Formula, Symmetry, System, Theory, Remark, Result
tetragonal intermetallic HfAu₂, I4/mmm, -, LDA, -, density of states N(E) averaged over approximately EF ± 0.2 eV 0.520 states/eV per atom; mean Fermi velocity ⟨vF⟩ 3.076 10⁵ m/s
SbInSe2Te, -, sheet, PBEsol, doubtful, ionization potential (IP) 5.1 eV